| Formula | Symmetry | Theory | Volume per atom [Å³/atom] |
|---|---|---|---|
| Mn2Co8Ir10B | P-6m2 | r²SCAN | 13.0 |